DFT results

1. polar Pca2_1 Hf0.5Zr0.5O2(001) slab between the (110) faces of two tungsten electrodes shorted together, 8 cation planes thick, ordered alloy, bcc W strained to fit the film, abrupt single-domain model, polarization counted from cubic fluorite, with 1/2 N added for each outermost cation at its top interface, at the bottom electrode: LDA on r2SCAN+rVV10 geometries (remark: the same calculation in r2SCAN+rVV10 missed its lab check; includes any change in the interface's bonding) n-type SBH difference between polarization states (away from minus toward the electrode) -0.26 eV